Simulation summary

compound  symmetry  case  functional  remark  result  experiment
cubic MgO$_2$  -  -  r²SCAN  -  cell volume per atom 9.4 Å3/atom  -
tetragonal MoRu$_2$W$_3$  P4/mmm  -  HSE06  doubtful: the cell is unstable against strain in DFT  C$_{11}$ 257.9 GPa; C$_{12}$ 435.7 GPa; C$_{13}$ 258.9 GPa; C$_{33}$ 455.5 GPa; C$_{44}$ 153.7 GPa  -
rhombohedral CrMo$_3$Ti$_2$  R$\bar{3}$m  -  MACE-MPA-0 (machine-learned potential)  -  formation enthalpy 0.02 eV atom⁻¹  -
rhombohedral Pb$_5$S$_3$Se$_2$  R$\bar{3}$m  -3% [0001] uniaxial strain  CAM-B3LYP  -  cell volume per atom 28.2 Å3/atom  -
hexagonal B$_3$Ir$_2$  P6$_3$/mmc  -  LDA  -  formation enthalpy -0.14 eV atom⁻¹  -
tetragonal Ag$_2$Cu$_2$Sn  I4mm  -  r²SCAN  -  near-Fermi-level density of states (DOS, window half-width ≈ 0.2 eV) 0.282 states/eV per atom  -
tetragonal As$_2$Ga$_4$PSb  I$\bar{4}$  -1% [110] uniaxial strain  r²SCAN  without LO-TO splitting  highest-frequency Γ mode without LO–TO splitting 341 cm^-1  -
InGaAt6  C2  -  SCAN  doubtful: it includes the strain energy of another functional's geometry  formation enthalpy -0.60 eV atom⁻¹  -
GeSi2  I-4m2  -1.2% uniaxial strain along [001]  PBEsol  -  calculated band gap 0.28 eV  -
InAg2Sm  I4/mmm  -  PBEsol  -  formation enthalpy -0.31 eV atom⁻¹  -
trigonal Ca$_2$F$_6$Mg  P$\bar{3}$1m  -1.5% [0001] uniaxial strain  r²SCAN  -  lowest zone-center optical phonon frequency (negative if imaginary) -81.83 cm^-1; average high-frequency dielectric constant 2.081; zero-frequency electronic refractive index (directional average) 1.442; birefringence (n$_e$ − n$_o$) -0.042  -
monoclinic Ge$_5$Si$_3$  Cm  -2% isotropic strain within the (010) plane  LDA  -  strain energy 10.22 meV per atom; average in-plane stress (tensile positive) -3.846 GPa  -
trigonal PtS$_4$Se$_2$Zr$_2$  P3m1  -  MACE-MPA-0+D3(BJ) (machine-learned potential)  -  K$_0$ 40 GPa  -
cubic AuBiPb  F$\bar{4}$3m  in the AuSnBi lattice  SCAN  -  near-Fermi-level density of states (DOS, window half-width ≈ 0.2 eV) 0.338 states/eV per atom; average Fermi velocity 8.382 10⁵ m/s  -
AlB2-type B$_2$Zr  -  -  r²SCAN  -  crystal density 6.073 g/cc; average nearest-neighbor distance 2.069 Å; unit-cell edge length a 3.167 Å; cell parameter along the c axis 3.553 Å; average distance from Zr to its 12 nearest neighbors 2.549 Å  density 6.09 g/cm³ (hexagonal, from X-rays), a = 3.162, c = 3.523 Å (AlB2 type)
tetragonal Bi$_2$OS$_2$  P4/nmm  -  LDA  -  cell volume per atom 21.2 Å3/atom  -